DFT results

Hf1 O4 Zr1 (Pc), Al on the Zr site next to N on the O site, polar orthorhombic phase, Hf and Zr in alternate (001) planes, charge +3, spin 1/2, on the O site with 1 Hf and 2 Zr at a mean 2.11 Å, about C1 symmetry, nucleus: Zr with 7 O at 2.09 to 2.30 Å, 3.01 Å from the atom with the most spin
functional: HSE06
⁹¹Zr nuclear quadrupole coupling constant (NQCC): 22.0 MHz
EFG asymmetry parameter η: 0.57
integrated spin magnetization in the atom's Voronoi volume: 0.002 electrons
Ns↑ − Ns↓ in the atom's PAW sphere: 0.001 electrons
integrated d spin density inside the atomic PAW sphere: 0.001 electrons

monoclinic ZrO2, Cd on the Zr site, charge -1, spin 1/2, about C1 symmetry, nucleus: Zr with 7 O at 2.06 to 2.29 Å, 2.15 Å from the atom with the most spin
functional: r2SCAN on HSE06 geometries
remark: this charge is never the stable one
⁹¹Zr nuclear quadrupole coupling constant (NQCC): 25.4 MHz
integrated spin magnetization in the atom's Voronoi volume: -0.009 electrons

O4 Si1 Zr1 (I4_1/amd), Al on the Si site next to the O vacancy, charge 0, spin 1/2, about Cs symmetry, nucleus: Zr with 7 O at 2.07 to 2.25 Å, 3.69 Å from the atom with the most spin
functional: DD-PBE0 on HSE06 geometries
⁹¹Zr nuclear quadrupole coupling constant (NQCC): -45.1 MHz
integrated spin magnetization in the atom's Voronoi volume: 0.173 electrons